Calculated properties

At the ωB97M-V//r2SCAN+rVV10 with a CCSD(T) cluster correction level, the reaction O-H* + O-AlEt2* → (O)2AlEt* + C2H6 (later ligand exchange; following O-H* + AlEt3 → O-AlEt2* + C2H6; the grafted Al is bonded to one O and one OH of the surface) on amorphous SiO2 with 4.1 OH groups per square nanometer (1.45 nm² surface cell) (remark: not checked against measurements; one patch of a glass that a learned potential made) shows a reaction energy to the separated products of -0.71 eV, a surface reaction energy excluding product desorption of -1.20 eV and a desorption energy of the gaseous product of 0.49 eV.
At the rev-vdW-DF2 level, the reaction dmbd* → CH3C(CH)C(CH2)CH3* + H* on Ru/Si-terminated CsCl-type RuSi(110) (dmbd: 2,3-dimethylbutadiene) (remark: not checked against measurements) shows an energy of reaction with all species adsorbed separately of 0.41 eV.
According to rev-vdW-DF2, the reaction Ti(N(CH3)2)Cl2* → TiCl2* + N(CH3)2* on Al-terminated γ-TiAl(110) (remark: this method puts whole depositions too far uphill) has an energy of reaction with all species adsorbed separately of 0.31 eV.
According to rev-vdW-DF2, the reaction BH2N(C(CH3)(NCH3))(CH3)* → BHN(C(CH3)(NCH3))(CH3)* + H* on Ru(10-15) (remark: not checked against measurements; a bond is so stretched that an adsorbate may be little more than its pieces) has an energy of reaction with all species adsorbed separately of -0.28 eV.